{"formula": "TaTiNbMo5", "sg": "I4mm", "xc": "PET-OMat-S (machine-learned potential)", "bulk elastic modulus [GPa]": 211}
{"formula": "Cu4LiAl", "sg": "C2/m", "xc": "PET-OMAD-S (machine-learned potential)", "bulk elastic modulus [GPa]": 113}